{"formula": "P63mc 4H-SiC with 6.25% In occupancy of the C sublattice (3.0×10²¹ cm⁻³)", "case": "neutral dopants periodically arranged on hexagonal sites (4 Si neighbors, symmetry 3m), undoped lattice constants from r2SCAN, SOC omitted", "xc": "LAK on r2SCAN geometries", "remark": "not checked against measurements; another form is close in energy, and other methods may prefer it", "calculated mean energy of the second-lowest majority-spin In p level in the gap (above the valence band edge) [eV]": 3.26, "calculated bottom of the second-lowest majority-spin In p level in the gap (above the valence band edge) [eV]": 2.98, "calculated top of the second-lowest majority-spin In p level in the gap (above the valence band edge) [eV]": 3.66, "filling of the second-lowest majority-spin In p level in the gap [%]": 0.0, "share on In of the second-lowest majority-spin In p level in the gap [%]": 35}